amorphous In-Zn oxide (In:Zn = 1:1), Zn atom (bonded to 4 O; 2.53 Å from the defect) at interstitial H (charge -1; as a hydroxyl; nearest metals Zn at 2.3 Å, Zn at 2.5 Å, In at 2.8 Å, Zn at 3.3 Å and In at 3.3 Å)
functional: r2SCAN
remark: such values missed their lab check; a learned potential made the glass; it may ionize in a larger cell; metals trap two of the electrons, and in HSE06 such forms are almost never as stable as charge +1
zinc-67 quadrupolar coupling C_Q: 20.1 MHz
asymmetry parameter η of the electric field gradient tensor: 0.40

non-crystalline In-Zn oxide of metal composition In:Zn = 1:3, Zn atom (bonded to 4 O and 1 H; to 4 O without the defect; 1.87 Å from the defect) at an O vacancy holding one H (charge -1; as H on metal; the missing O was bonded to 2 In and 1 Zn; nearest metals Zn at 1.9 Å, In at 2.1 Å, In at 2.2 Å, Zn at 2.6 Å and Zn at 2.9 Å)
functional: r2SCAN
remark: such values missed their lab check; a learned potential made the glass; it may ionize in a larger cell; metals trap two of the electrons, and in HSE06 such forms are almost never as stable as charge +1
zinc-67 quadrupolar coupling C_Q: -17.8 MHz
asymmetry parameter η of the electric field gradient tensor: 0.04

non-crystalline In-Zn oxide of metal composition In:Zn = 1:2, Zn atom (bonded to 4 O at 1.88 to 2.28 Å), melt-quench model no. 6, without defects
functional: r²SCAN with semicore states
remark: such values missed their lab check; a learned potential made the glass
zinc-67 quadrupolar coupling C_Q: 32.8 MHz

non-crystalline Ga-Zn oxide of metal composition Ga:Zn = 1:2, Zn atom (bonded to 4 O; 2.83 Å from the defect) at interstitial H (charge -1; as a hydroxyl; nearest metals Zn at 2.5 Å, Ga at 2.5 Å, Zn at 2.6 Å, Ga at 2.7 Å and Zn at 2.8 Å)
functional: LAK on r²SCAN geometries
remark: such values missed their lab check; a learned potential made the glass; it may ionize in a larger cell; metals trap two of the electrons, and in HSE06 such forms are almost never as stable as charge +1
zinc-67 quadrupolar coupling C_Q: 21.6 MHz

amorphous In-Ga-Zn oxide (In:Ga:Zn = 1:1:2), Zn atom (bonded to 4 O; 3.39 Å from the defect) at interstitial H (charge -1; as a hydroxyl; nearest metals Zn at 2.5 Å, Zn at 2.5 Å, Zn at 2.7 Å, Ga at 2.8 Å and In at 3.1 Å)
functional: HSE06 on r²SCAN geometries
remark: such values missed their lab check; a learned potential made the glass; it may ionize in a larger cell; metals trap two of the electrons, and in HSE06 such forms are almost never as stable as charge +1; includes a lasting rearrangement of the glass
zinc-67 quadrupolar coupling C_Q: 20.5 MHz

amorphous multicomponent oxide with In, Ga and Zn cations in a mole ratio of 5:1:6, Zn atom (bonded to 4 O at 1.93 to 1.99 Å), melt-quench model no. 6, without defects
functional: r²SCAN with semicore states
remark: such values missed their lab check; a learned potential made the glass
zinc-67 quadrupolar coupling C_Q: 26.8 MHz

amorphous multicomponent oxide with In, Ga and Zn cations in a mole ratio of 2:1:3, Zn atom (bonded to 5 O; 3.26 Å from the defect) at an O vacancy holding one H (charge -1; as H on metal; the missing O was bonded to 2 In and 1 Ga; nearest metals Ga at 2.0 Å, In at 2.4 Å, In at 2.4 Å, Zn at 3.1 Å and Ga at 3.1 Å)
functional: LAK on r²SCAN geometries
remark: such values missed their lab check; a learned potential made the glass; it may ionize in a larger cell; metals trap two of the electrons, and in HSE06 such forms are almost never as stable as charge +1; includes a lasting rearrangement of the glass
zinc-67 quadrupolar coupling C_Q: 8.4 MHz

amorphous Ga-Zn oxide (Ga:Zn = 1:1), Zn atom (bonded to 4 O; 3.88 Å from the defect) at an O vacancy (charge +2; the missing O was bonded to 2 Ga and 1 Zn; nearest metals Ga at 2.0 Å, Ga at 2.4 Å, Zn at 2.7 Å, Ga at 3.5 Å and Ga at 3.7 Å)
functional: r2SCAN
remark: such values missed their lab check; a learned potential made the glass
zinc-67 quadrupolar coupling C_Q: 27.8 MHz
asymmetry parameter η of the electric field gradient tensor: 0.57

non-crystalline In-Zn oxide of metal composition In:Zn = 1:5, Zn atom (bonded to 5 O; 2.64 Å from the defect) at interstitial H (charge +1; as a hydroxyl; nearest metals Zn at 2.4 Å, Zn at 2.5 Å, Zn at 2.5 Å, Zn at 2.6 Å and Zn at 2.6 Å)
functional: r2SCAN
remark: such values missed their lab check; a learned potential made the glass; includes a lasting rearrangement of the glass
zinc-67 quadrupolar coupling C_Q: 15.6 MHz
asymmetry parameter η of the electric field gradient tensor: 0.46

non-crystalline Ga-Zn oxide of metal composition Ga:Zn = 1:5, Zn atom (bonded to 4 O at 1.92 to 2.02 Å) (the lower in coupling of 2 such), melt-quench model no. 5, without defects
functional: r²SCAN with semicore states
remark: such values missed their lab check; a learned potential made the glass
zinc-67 quadrupolar coupling C_Q: -21.1 MHz

amorphous multicomponent oxide with In, Ga and Zn cations in a mole ratio of 1:3:2, Zn atom (bonded to 5 O; 3.26 Å from the defect) at an O vacancy with one H 2.1 Å away (charge -1; as H on metal; the missing O was bonded to 1 In, 1 Ga and 1 Zn; the metals nearest to the vacant site are Zn at 1.5 Å, Ga at 1.6 Å, In at 2.4 Å, Ga at 3.1 Å and Zn at 3.3 Å)
functional: HSE06 on r²SCAN geometries
remark: such values missed their lab check; a learned potential made the glass; the structure isn't a minimum in HSE06; metals trap two of the electrons, and in HSE06 such forms are almost never as stable as charge +1
zinc-67 quadrupolar coupling C_Q: 18.5 MHz

amorphous In-Ga-Zn oxide (In:Ga:Zn = 3:2:1), Zn atom (bonded to 4 O; to 5 O without the defect; 2.17 Å from the defect) at an O vacancy (charge +2; the missing O was bonded to 2 In, 1 Ga and 1 Zn; nearest metals Ga at 2.0 Å, In at 2.1 Å, Zn at 2.2 Å, In at 2.2 Å and In at 3.4 Å)
functional: r2SCAN
remark: such values missed their lab check; a learned potential made the glass
zinc-67 quadrupolar coupling C_Q: 14.1 MHz
asymmetry parameter η of the electric field gradient tensor: 0.32